When a free-standing wire, 0.43 nm across and running along [100], of cobalt monosilicide (space group P2_13) (6 atoms per unit cell, composition Co3Si3, T = 300 K, transport along the wire axis) is calculated with r2SCAN (remark: not checked against measurements; partly reconstructed from the ideal cut; magnetic here, unlike the bulk, perhaps spuriously; functionals differ widely on its moments), the Sharvin conductance is 1.72 G₀, the G_ballistic/A is 0.923 ×10¹⁵ S/m², the (G_bal/A)/(G_bal/A)_bulk is 14.1, the fraction of bulk conductivity at the same constant scattering time is 38.8 and the G↑/(G↑ + G↓) in the ballistic limit (↑ = majority spin) is 71 %. When a free-standing wire, 0.63 nm across and running along [001], of moly disilicide (space group I4/mmm) (18 atoms per unit cell, composition Mo6Si12, T = 300 K, transport along the wire axis) is calculated with RPBE on rescaled r²SCAN geometries (remark: not checked against measurements), the ballistic conductance for a Fermi level shift of -0.2 eV is 3.26 G₀, the ballistic conductance for a Fermi level shift of -0.1 eV is 4.35 G₀, the ballistic conductance for a Fermi level shift of +0.1 eV is 2.81 G₀ and the ballistic conductance for a Fermi level shift of +0.2 eV is 2.75 G₀. When a free-standing 1.55 nm diameter [100] nanowire of Ag (space group Fm-3m) (45 atoms per repeat, 300 K, current along the wire) is calculated with PBEsol on rescaled r²SCAN geometries (remark: not checked against measurements), the ballistic conductance for a Fermi level shift of -0.2 eV is 16.5 G₀, the ballistic conductance for a Fermi level shift of -0.1 eV is 17.3 G₀, the ballistic conductance for a Fermi level shift of +0.1 eV is 19.6 G₀ and the ballistic conductance for a Fermi level shift of +0.2 eV is 16.6 G₀. We ran RPBE on rescaled r²SCAN geometries on a free-standing wire, 1.07 nm across and running along [100], of gold (space group Fm-3m) (21-atom repeat unit, axial transport at 300 K) (remark: not checked against measurements) and found that its ballistic conductance for a Fermi level shift of -0.2 eV is 9.92 G₀, its ballistic conductance for a Fermi level shift of -0.1 eV is 10.0 G₀, its ballistic conductance for a Fermi level shift of +0.1 eV is 11.8 G₀ and its ballistic conductance for a Fermi level shift of +0.2 eV is 11.2 G₀.